BAl3SbAs3 in #156 / PET-OMat-S (machine-learned potential) / volume per atom 22.7 Å³/atom
SNF3 in Pnma / rev-vdW-DF2 / volume per atom 15.6 Å³/atom